the reaction RuHOF3* + H* → RuOF3* + H2* on Ru(0001) by rev-vdW-DF2 (remark: this method puts whole depositions too far uphill) -> reaction energy E_rxn, non-interacting separate adsorbates 0.28 eV
SiH(CH3)2* → SiHCH3* + CH3* on Mo(110) by optB88-vdW//rev-vdW-DF2 (remark: not checked against measurements) -> reaction energy E_rxn, non-interacting separate adsorbates -0.54 eV